DFT results

When ScZn2 in P6/mmm is calculated with HSE06 hybrid DFT, the calculated band gap E_g is 0.00 eV.